Computed values

1. OH-terminated amorphous InGaZnO4 (6.9 OH nm⁻²), band of the symmetric Si-Cl stretch of Cl bonded to Si (mixed with the Si-Si stretch of Si bonded to three Cl and Si; the highest in wavenumber of 3 such; one mode per cell) at the reacting site before the step O-H* + O-Si(SiCl3)Cl2* → (O)2Si(SiCl3)Cl* + HCl (earlier: Si2Cl6 binds at O-H and loses Cl as HCl; SiCl3 = trichlorosilyl), 1.2 nm² cell: rev-vdW-DF2 (remark: not checked against measurements; one small patch, and a learned potential made the glass) infrared intensity I_⊥ (per cell, field perpendicular to the surface plane) 3.7 km/mol
2. α-cristobalite SiO2(101) with 4.9 single silanols per nm², band of the O-H stretch of weakly hydrogen-bonded OH bonded to Si (3 modes per cell) at the reacting site after the step O-SiMe3* + Al2Me6 → O-Al2Me5* + SiMe4 (earlier: SiMe3(NMe2) binds at O-H and loses NMe2 as HNMe2), 1.6 nm² cell: PBEsol (remark: not checked against measurements; the product may have lower forms) infrared intensity I_⊥ (per cell, field perpendicular to the surface plane) 290 km/mol
3. β-Si3N4(10-10) with 4.5 NH2/nm² and 4.5 NH/nm², band of the bend of NH bonded to two Si (mixed with the rock of CH3 bonded to N; 2 modes per cell) at the reacting site after the step N-H* + Hf(NMe2)4 → N-Hf(NMe2)3* + HNMe2, 1.3 nm² cell: rev-vdW-DF2 (remark: not checked against measurements; the product may have lower forms) infrared intensity I_⊥ (per cell, field perpendicular to the surface plane) 1.3 km/mol
4. Si(100)-(2×1), with one H on each dimer atom, band of the Si-C stretch of CH bonded to two C and Si (mixed with the motion of the slab's own bonds; one mode per cell) at the reacting site after the step Si-H* + CoCp2 → Si-C5H5* + CoH(C5H5), 1.2 nm² cell: r2SCAN+rVV10 (remark: not checked against measurements; the product may have lower forms; less sure, as it couples to atoms that were held) infrared intensity I_⊥ (per cell, field perpendicular to the surface plane) 8.2 km/mol
5. hydroxylated α-Al2O3(0001), with 15.3 bridging OH per nm², band of the symmetric Si-C stretch of CH3 bonded to Si (one mode per cell) at the reacting site before the step O-SiMe3* + Al2Me6 → O-Al2Me5* + SiMe4 (earlier: SiMe3(NMe2) binds at O-H and loses NMe2 as HNMe2), 1.4 nm² cell: rev-vdW-DF2 (remark: not checked against measurements) infrared intensity I_⊥ (per cell, field perpendicular to the surface plane) 15 km/mol
6. clean (110) surface of molybdenum, band of the antisymmetric deformation of CH3 bonded to C (the higher in wavenumber of 2 such; 2 modes per cell) at the reacting site after the step ZnEt2 → ZnEt* + Et*, 1.1 nm² cell: r2SCAN+rVV10 (remark: not checked against measurements; the product may have lower forms) infrared intensity I_⊥ (per cell, field perpendicular to the surface plane) 0.8 km/mol